- trigonal Al2CuNi3Hf2(11-20) surface (P3m1, trigonal), t_film = 8.2 Å: DFT-r2SCAN density of states within about 0.2 eV of the Fermi level 0.633 states/eV per atom
- rhombohedral NiCaO3 (R-3c, rhombohedral): DFT-PBEsol volume 10.0 Å³/atom